The (001) surface of Cu2NiSn (space group Cmcm) (8.7 Å film) was studied in PBE, where its E_vac − EF equals 4.55 eV.
A 2D form of monoclinic NbWS3Se (space group Cm) (2 layers) was studied in LDA (remark: doubtful), where its E_vac − EF equals 5.88 eV.
tetragonal SrPdZnSi2(100) (space group I-4m2) (4.3 Å film) was studied in PBE, where its E_vac − EF equals 3.11 eV.
Within PBEsol, the (10-10) surface of InAlN2 (space group R-3m) (5.4 Å film) (remark: doubtful) is found to have an E_vac − EF of 4.29 eV.